| compound | space group | case | functional | remark | result |
|---|---|---|---|---|---|
| monoclinic hafnium(IV) oxide | P21/c | La_Hf–C_O pair, charge 0, spin 1/2, on the O site with 4 Hf at a mean 2.20 Å, about C1 symmetry, nucleus: La with 6 O at 2.24 to 2.45 Å and 1 C at 2.56 Å, part of the defect, 2.56 Å from the atom with the most spin | PBEsol on HSE06 geometries | - | Voronoi spin population of the atom 0.033 electrons |
| carbon (C) | Fd-3m | N_C–Ge_C pair, charge 0, spin 1/2, about Cs symmetry, nucleus: C with 3 C at 1.49 Å, with the most spin | r2SCAN on HSE06 geometries | - | Voronoi spin population of the atom 0.574 electrons |
| c-elemental silicon | - | Au_Si–Al_Si pair, charge 0, spin 1, about C3v symmetry, nucleus: Si with 4 Si at 2.35 to 2.36 Å, 5.94 Å from the atom with the most spin, mean of 6 alike | PBEsol on HSE06 geometries | the ground state is unsure | Voronoi spin population of the atom 0.030 electrons |
| HfSiO4 | I41/amd | P on Si's site next to a vacancy of O, charge 0, spin 1/2, about Cs symmetry, nucleus: Si with 4 O at 1.63 Å, 7.21 Å from the atom with the most spin | PBEsol on HSE06 geometries | this charge is never the stable one | Voronoi spin population of the atom 0.003 electrons |
| monoclinic zirconium(IV) oxide | - | Ta_Zr–Ge_Zr pair, charge 0, spin 1/2, about C1 symmetry, nucleus: Ta with 7 O at 1.96 to 2.25 Å, part of the defect, 3.89 Å from the atom with the most spin | DD-PBE0 on HSE06 geometries | this charge is never the stable one | Voronoi spin population of the atom 0.008 electrons |
| hexagonal lanthanum sesquioxide | - | Co_La defect, charge 0, spin 2, about Cs symmetry, nucleus: Co with 4 O at 1.83 to 1.95 Å, part of the defect and with the most spin | PBEsol on HSE06 geometries | - | Voronoi spin population of the atom 2.835 electrons |
| 4H-SiC | P63mc | B on C's site next to Sc on Si's site, 4H polytype, charge -1, spin 1/2, on the hexagonal site of C and the quasi-cubic site of Si, about Cs symmetry, nucleus: Si with 4 C at 1.88 to 1.89 Å, 3.28 Å from the atom with the most spin | HSE06 | - | Voronoi spin population of the atom 0.002 electrons; s-projected spin magnetization within the atom's PAW sphere 0.001 electrons |
| β-trisilicon tetranitride | - | Si_N–Mg_Si pair, charge -2, spin 1/2, on the N site with 3 Si at a mean 1.74 Å, about Cs symmetry, nucleus: Si with 3 N at 1.76 to 1.78 Å and 1 Si at 2.21 Å, 2.21 Å from the atom with the most spin, mean of 2 alike | r2SCAN on HSE06 geometries | - | Voronoi spin population of the atom 0.034 electrons |
| zinc blende gallium monoarsenide | F-43m | Pd_Ga defect, charge -1, spin 1, about C3v symmetry, nucleus: Ga with 4 As at 2.45 to 2.47 Å, 3.95 Å from the atom with the most spin, mean of 6 alike | DD-PBE0 on HSE06 geometries | the ground state is unsure; sensitive to the k-mesh | Voronoi spin population of the atom 0.025 electrons |
| rutile tin(IV) oxide | P42/mnm | Zn_Sn–Nb_Sn pair, charge +1, spin 1, about C1 symmetry, nucleus: Sn with 6 O at 2.03 to 2.08 Å, 4.7 Å from the atom with the most spin | DD-PBE0 on HSE06 geometries | - | Voronoi spin population of the atom -0.001 electrons |
| wurtzite AlN | P63mc | Li on Al's site next to Ti on Al's site, charge -2, spin 1/2, about Cs symmetry, nucleus: Ti with 4 N at 1.86 to 2.16 Å, part of the defect and with the most spin | PBEsol on HSE06 geometries | - | Voronoi spin population of the atom 0.794 electrons |
| diamond-cubic germanium | Fd-3m | V_Ge–Bi_Ge pair, at the measured lattice, charge -2, spin 1/2, about Cs symmetry, nucleus: Ge with 4 Ge at 2.45 to 2.46 Å, 4.24 Å from the atom with the most spin, mean of 2 alike | r2SCAN on HSE06 geometries | probably depends on the cell's size; sensitive to the k-mesh | Voronoi spin population of the atom 0.017 electrons |
| 3C-gallium monophosphide | - | Mg_Ga–Cd_Ga pair, charge -1, spin 1/2, about Cs symmetry, nucleus: P with 3 Ga at 2.33 to 2.35 Å and 1 Cd at 2.52 Å, 3.92 Å from the atom with the most spin | HSE06 | - | Voronoi spin population of the atom 0.143 electrons; s-projected spin magnetization within the atom's PAW sphere 0.005 electrons; PAW-sphere p spin population of the atom 0.086 electrons |
| cubic indium monophosphide | F-43m | H_i–V_In pair, charge -1, spin 1/2, about Cs symmetry, nucleus: P with 4 In at 2.56 to 2.57 Å, 4.06 Å from the atom with the most spin, mean of 2 alike | HSE06 | - | Voronoi spin population of the atom 0.042 electrons; s-projected spin magnetization within the atom's PAW sphere 0.002 electrons; PAW-sphere p spin population of the atom 0.024 electrons |
| alpha-aluminum(III) oxide | - | La_Al–C_Al pair, charge +2, spin 1/2, about C1 symmetry, nucleus: La with 11 O at 2.14 to 3.05 Å, part of the defect, 2.14 Å from the atom with the most spin | PBEsol on HSE06 geometries | - | Voronoi spin population of the atom 0.053 electrons |
| hexagonal gallium mononitride | - | Sc_Ga–Mn_Ga pair, charge 0, spin 2, about Cs symmetry, nucleus: Sc with 4 N at 2.05 to 2.09 Å, part of the defect, 3.17 Å from the atom with the most spin | r2SCAN on HSE06 geometries | - | Voronoi spin population of the atom 0.011 electrons |
| zinc blende Si0.5Ge0.5 | - | V_Si–Sn_Ge pair, an ordered alloy, charge -1, spin 1/2, about Cs symmetry, nucleus: Sn with 3 Si at 2.73 Å and 3 Ge at 2.94 to 3.02 Å, part of the defect, 3.02 Å from the atom with the most spin | DD-PBE0 on HSE06 geometries | sensitive to the k-mesh | Voronoi spin population of the atom 0.006 electrons |
| ordered Hf0.5Zr0.5O2 | Pc | Sr_Hf–F_O pair, polar orthorhombic phase, Hf and Zr in alternate (001) planes, charge 0, spin 1/2, on the O site with 2 Hf and 1 Zr at a mean 2.11 Å, about C1 symmetry, nucleus: Hf with 7 O at 2.01 to 2.25 Å, 2.19 Å from the atom with the most spin | DD-PBE0 on HSE06 geometries | this charge is never the stable one; the defect's images may have set the spin's place | Voronoi spin population of the atom -0.018 electrons |
| disilicon dinitride oxide (Si2N2O) | Cmc21 | Ni_Si defect, charge -2, spin 1, about C1 symmetry, nucleus: Si with 1 O at 1.57 Å and 3 N at 1.74 to 1.75 Å, 3.06 Å from the atom with the most spin | r2SCAN on HSE06 geometries | - | Voronoi spin population of the atom 0.006 electrons |
| beta-Ga2O3 | C2/m | Li on Ga's site next to Si on Ga's site, charge 0, spin 1/2, on the Ga site with 4 O at a mean 1.84 Å and the Ga site with 4 O at a mean 1.84 Å, about C1 symmetry, nucleus: Si with 4 O at 1.60 to 1.67 Å, part of the defect, 4.64 Å from the atom with the most spin | r2SCAN on HSE06 geometries | - | Voronoi spin population of the atom 0.000 electrons |
| cubic yttrium sesquioxide | Ia-3 | V_Y–V_O pair, charge -2, spin 1/2, on the Y site with 6 O at a mean 2.28 Å, about C1 symmetry, nucleus: O with 4 Y at 2.23 to 2.38 Å, 2.25 Å from the atom with the most spin | r2SCAN on HSE06 geometries | - | Voronoi spin population of the atom 0.013 electrons |